{"compound": "Gd3InO", "space_group": "P-4m2, no. 115", "method": "DFT-PBEsol", "Debye temperature from elastic wave velocities [K]": 278.8}
{"compound": "CrC2", "space_group": "P6/mmm, no. 191", "system": "lattice fixed to that of CrB2", "method": "DFT-HSE06", "net magnetic moment μ [μB/atom]": 0.90}